transition-state theory on rev-vdW-DF2//r2SCAN+rVV10 run on amorphous Al2O3 with 7.2 OH per nm², reaction O-H* + MoOCl4 → O-MoOCl3* + HCl, 1.11 nm² cell, gas at 10 Pa (remark: this method missed its lab check on sticking probabilities; includes a surface proton's move; one patch of a glass that a learned potential made; other bonds change too; the slab has a lower form) finished: Arrhenius activation energy of the reaction from the adsorbed state (250 °C) = 0.20 eV, log10 of the rate constant of the reaction from the adsorbed state in s⁻¹ (250 °C) = 11.3
LAK on r2SCAN geometries run on amorphous InGaZnO4, O atom (bonded to 1 In and 3 Zn at 1.96 to 2.09 Å), defect-free, quenched sample 5 (remark: such values missed their lab check; a learned potential made the glass) finished: quadrupole coupling C_Q of ¹⁷O = -2.30 MHz
r²SCAN run on cubic Si (elemental silicon) (space group Fd-3m, #227), K interstitial at the 30° Shockley partial dislocation, Burgers vector 1/6⟨112⟩, line along ⟨110⟩, glide plane (111), core structure: glide set, with its core atoms paired along the line, one defect per 15.4 Å of line (remark: this method missed its lab check) finished: binding energy to the dislocation (positive if they attract, Fermi level 0.14 eV above the valence band) = 3.84 eV, binding energy to the dislocation (positive if they attract, Fermi level 0.73 eV above the valence band) = 3.51 eV
ωB97X-D3(BJ) run on gaseous SnMe(OH)2, name: dihydroxo(methyl)tin finished: Hirshfeld charge on the Sn atom = 0.54 e, Hirshfeld charge on the methyl ligand = -0.05 e, Hirshfeld charge on each hydroxo ligand = -0.24 e, Hirshfeld spin population on the Sn atom = 0.61, Hirshfeld spin population on the methyl ligand = 0.18, Hirshfeld spin population on each hydroxo ligand = 0.10
one-shot HSE06 on r2SCAN+rVV10 orbitals and geometries run on antipolar Pbca ZrO2 (011) slab in vacuum (7 cation layers), indexed on a 10.1 × 5.3 × 5.1 Å cell, bare (remark: not checked against measurements; the k-mesh can miss a band edge) finished: ionisation energy (mean of both faces) = 7.42 eV, electron affinity (mean of both faces) = 2.05 eV, calculated band gap (counting any surface states) = 5.36 eV
ωB97M-V/SMD//B3LYP-D4 run on Si–O bond cleavage in SiF3-OSi(OSiH3)3 (a cluster model of SiO2) by OH⁻ in aqueous solution, 3 further explicit waters, etchant at 1 mol/L, associative path (remark: this method missed its lab check) finished: gas-phase electronic part of the Gibbs energy barrier at 25 °C = 143.7 kJ/mol, continuum solvation part of the Gibbs energy barrier at 25 °C = -71.6 kJ/mol, zero-point part of the Gibbs energy barrier at 25 °C = -9.9 kJ/mol, thermal enthalpy part of the Gibbs energy barrier at 25 °C = -7.0 kJ/mol, entropic (-TΔS) part of the Gibbs energy barrier at 25 °C = 14.1 kJ/mol
RPBE//rev-vdW-DF2 run on reaction Ru(dmpd)2* → Ru(CH3C(CH)CHC(CH2)CH3)(dmpd)* + H* on Ru(0001) precovered with 5.0 H per nm², 1.59 nm² cell, dmpd: 2,4-dimethylpentadienyl (remark: the search may have missed a lower arrangement of the layer; the barrier may be too low, as DFT didn't follow the whole path; any barrier to entering the layer is left out; no saddle, as the path falls straight to the products) finished: energy of the proposed path's top relative to the gas-phase reactant = 1.79 eV
HSE06-D3(BJ)//r2SCAN+rVV10 run on otherwise clean Si(001)-2×1, with one P atom just under the site, reaction H* + H* → H2(g) (recombinative desorption) at neighbouring atoms of two dimers in one row (Si-H and Si-H), 2.36 nm² cell (remark: not checked against measurements; a bare dimer is flat rather than buckled in some state; its electronic state is in doubt) finished: reaction energy (to the separated products) = 2.06 eV, reaction energy (to the adsorbed products, before desorption) = 2.24 eV
r2SCAN+rVV10 run on adsorbed Nb monomer on graphene (remark: functionals disagree on its spin) finished: distance to the nearest C atom (at the easiest hop's saddle) = 2.36 Å, height above the clean surface's outermost atom (at the easiest hop's saddle) = 2.26 Å, Bader charge (at the easiest hop's saddle) = 0.49 e, magnitude of its Hirshfeld spin moment (at the easiest hop's saddle) = 3.96 μB
RPBE//rev-vdW-DF2 run on ScCl3 on the Al/Sc-terminated (111) surface of Al3Sc (remark: the same calculation in rev-vdW-DF2 missed its lab check on binding energies) finished: harmonic free energy of adsorption at 10 Pa (200 °C) = -0.45 eV, harmonic free energy of adsorption at 10 Pa (300 °C) = -0.18 eV, harmonic free energy of adsorption at 10 Pa (400 °C) = 0.09 eV
rev-vdW-DF2//r2SCAN+rVV10 run on fluorinated β-Ga2O3(010), with 11.6 F per nm², ligand transfer F* + AlH(CH3)2 → H* + AlF(CH3)2, which hands H to a top Ga atom (originally bonded to 3 F and 2 O), 1.37 nm² cell (remark: not checked against measurements; the surface is metastable, as it has a lower form) finished: adsorption energy before reaction (negative if bound) = -2.50 eV, reaction energy (from the separated reactants to the separated products) = -1.29 eV, reaction energy (from the separated reactants to the adsorbed products, before desorption) = -2.17 eV, desorption energy of the gaseous product = 0.89 eV
r2SCAN ΔSCF on HSE06 geometries run on SiO2 on Si0.75Ge0.25(110) strained to Si, O atom (bonded to 2 Si at 1.62 Å with an angle of 147°; 1.6 Å from the defect's centre; 1.9 Å into the amorphous SiO2 from the interface) at a Si dangling bond (backed by two O and one Si) (charge 0; spin moment 1 μB; 1.4 Å into the amorphous SiO2 from the interface) in a stack (remark: atoms' shifts narrowly missed their lab check; one small model of the interface; the mean of any spin-split line) finished: core-level O 1s binding-energy shift (relative to the same atom without the defect) = -0.09 eV
B3LYP-D4/C-PCM run on the aqueous cleavage of the Si-N bond of SiH2(NH2)-NHSiH3 (a cluster model of hydrogen-rich nitride or polysilazane) by water, 3 further explicit waters, in pure water, associative path (remark: this method missed its lab check; ωB97M-V's Si-N barriers are far below those from measured etch rates) finished: Gibbs energy rise at 25 °C (between the two points that set ωB97M-V's barrier) = 74.3 kJ/mol
rev-vdW-DF2 run on CFO adsorbed on Ir(111) (remark: this method missed its lab check) finished: formation energy (against H2O(g), CH4(g), HF(g) and H2(g)) = 1.47 eV
r2SCAN on r2SCAN+rVV10 geometries run on OH-terminated m-HfO2(-111) (terminal OH: 2.3 nm⁻², bridging OH: 2.3 nm⁻²), surface O atom (bonded to 2 Hf, and to Hf of the adsorbate; 0.7 Å below the adsorbate-free surface's top heavy atom) beside the adsorbed product of the step O-H* + O-Hf(C5H5)(NMe2)2* → (O)2Hf(C5H5)(NMe2)* + HNMe2 (earlier: HfCp(NMe2)3 binds at O-H and loses NMe2 as HNMe2), coverage 0.76 per nm² (remark: the product may have lower forms) finished: Bader charge of O (ground state) = -1.28 e, Bader charge of O (with the core hole, counting its charge) = -0.78 e
RPBE ΔSCF on r2SCAN+rVV10 geometries run on NiAl(110) (clean surface), surface Ni atom (bonded to 6 Al and 4 Ni, and to 2 O of the adsorbate; 0.2 Å below the adsorbate-free surface's top heavy atom) beside reacted O3 (split into 3 × O (on Al and Ni)), coverage 1.08 per nm² (remark: its lab check passed, but had no case like this; other products may be lower) finished: core-level Ni 2p3/2 binding energy (from the Fermi level, calibrated to one measured line) = 852.31 eV, core-level Ni 2p3/2 binding-energy shift (relative to the substrate's own line) = -0.57 eV
HSE06-D3(BJ)//r2SCAN+rVV10 run on a-Ta2O5 (4.7 OH/nm²), reaction O-[C5H13O2Si]* + Hf(NMe2)4 → O-Hf(NMe2)3* + [C5H13O2Si]NMe2 (Hf(NMe2)4 = tetrakis(dimethylamido)hafnium) at a full inhibitor layer of trimethoxy(propyl)silane (bound by Si(nPr)(OMe)3 + H* → SiC5H13O2* + CH4O; 1.6 per nm²), 1.27 nm² cell (remark: not checked against measurements; an unconfirmed saddle; one patch of a glass that a learned potential made; the slab has a lower form) finished: transition-state energy (relative to the separated reactants) = 1.03 eV, activation barrier (from the adsorbed state) = 2.02 eV
scalar-relativistic r2SCAN run on isolated neutral Fe–As diatomic system, lowest electronic state found, spin-unrestricted finished: expectation value of S² (1.2 Å apart) = 0.75, expectation value of S² (1.3 Å apart) = 0.77, expectation value of S² (1.4 Å apart) = 0.79, expectation value of S² (1.5 Å apart) = 0.82, expectation value of S² (1.6 Å apart) = 0.91, expectation value of S² (1.8 Å apart) = 8.82
detailed balance with unit sticking on r2SCAN+rVV10//rev-vdW-DF2 run on cyclo[CH2CH2CH2CH2CH2]/RuAl(100) adsorption system (Al-terminated surface) (remark: the same calculation in rev-vdW-DF2 missed its lab check on binding energies) finished: log10 of the desorption rate constant in s⁻¹ (200 °C) = 11.6, log10 of the desorption rate constant in s⁻¹ (300 °C) = 12.2, log10 of the desorption rate constant in s⁻¹ (400 °C) = 12.7
harmonic transition-state theory on r2SCAN+rVV10//rev-vdW-DF2 run on the reaction Ta(NH2)Cl5* → Ta(HCl)(NH)Cl4* on N-terminated ε-TaN(10-11) (remark: the same calculation in rev-vdW-DF2 missed its lab check on barriers; the barrier may be too low, as DFT didn't follow the whole path) finished: log10 of the forward rate constant in s⁻¹ (200 °C) = -5.6, log10 of the forward rate constant in s⁻¹ (300 °C) = -2.1, log10 of the forward rate constant in s⁻¹ (400 °C) = 0.3, log10 of the backward rate constant in s⁻¹ (300 °C) = 0.7
r2SCAN+rVV10//rev-vdW-DF2 run on an adlayer of AlCl on Co(0001), 0.85 nm² cell (remark: not checked against measurements; its magnetic state may differ from rev-vdW-DF2's) finished: mean adsorption energy per adsorbate (negative if bound) (5.9 per nm²) = -3.14 eV, mean adsorption energy per adsorbate (negative if bound) (7.1 per nm²) = -3.16 eV, mean adsorption energy per adsorbate (negative if bound) (8.2 per nm²) = -3.18 eV, mean adsorption energy per adsorbate (negative if bound) (9.4 per nm²) = -3.21 eV, mean adsorption energy per adsorbate (negative if bound) (10.6 per nm²) = -3.03 eV
GGA-PBEsol run on cubic diindium trioxide, indium-site carbon, C2-symmetric In site, charge +1, C relaxed off the site, like an interstitial beside a vacancy (remark: rough, as an atom is too loosely held to be harmonic) finished: on-site force constant of C (softest direction) = 22.1 eV/Å², on-site force constant of C (intermediate direction) = 54.5 eV/Å², on-site force constant of C (stiffest direction) = 68.0 eV/Å²
r2SCAN on r2SCAN+rVV10 geometries run on hydrogenated amorphous SiC with 42 atomic percent hydrogen (simulated as Si40C44H60), reaction Si-H + HCl → Si-Cl + H2 of one molecule with one Si-H bond, at one 1.49 Å bond picked for a low transition state, with the attacked Si bonded to 1 H and 3 C, and the leaving H to 1 Si (remark: the same calculation in r2SCAN+rVV10 missed its lab check on reaction energies; the glass is a bond-switching model) finished: reaction energy (from the free gas and the empty glass, with the by-product removed to the gas, negative if favourable) = -0.68 eV
ωB97M-V without VV10//ωB97X-D3(BJ) run on gaseous GaH(NMe2)2, name: bis(dimethylamido)hydridogallium (remark: not checked against measurements) finished: mean static electronic polarizability = 15.1 Å³